Simulation summary

Crystal & Space group & Case & Theory & Remark & Result \\
\hline
BaCd2Pd & Cmcm, #63 & - & HSE06 & doubtful: the k-mesh, or the interpolation on it, may be too coarse & near-Fermi-level density of states (DOS, window half-width ≈ 0.2 eV) 0.456 states/eV per atom \\
Fe2TlSe3 & Cmcm & on the lattice of Fe2TlS3 & PBEsol+DMFT & - & largest long-lived d-shell local moment in the paramagnetic state 0.734 μB; largest instantaneous d-shell moment m_inst 1.983 μB; quasiparticle mass renormalisation 1.857 \\
Hf3ZrO8 & I-42m, #121 & +2% equibiaxial strain in (001), other strain components zero & PBEsol & doubtful & directionally averaged hole effective mass (harmonic mean) 1.434 m_0 \\
Pt2Zn & Fd-3m, #227 & - & PET-OMAD-S (machine-learned potential) & - & formation energy per atom 0.00 eV per atom \\